Calculated properties

BN [F-43m], O on N's site next to a vacancy of B, charge +1, spin 3/2, about C3v symmetry, nucleus: B with 4 N at 1.56 to 1.57 Å, 3.81 Å from the atom with the most spin, mean of 3 alike by HSE (remark: a state with opposed spins is lower; not HSE06's ground state; in a test radical the isotropic part was over 25% off the all-electron value) -> isotropic ¹¹B hyperfine coupling a 0.71 MHz, axial ¹¹B hyperfine coupling b (A∥ = a + 2b) 0.45 MHz